Simulation summary

We ran r2SCAN+rVV10 on TlInF6 (thallium indium fluoride) (R-3) and found that its formation energy is -2.41 eV/atom. When CsAg2F5 (cesium silver fluoride) (I4_1md) is calculated with DFT-r2SCAN, the formation energy is -1.69 eV/atom.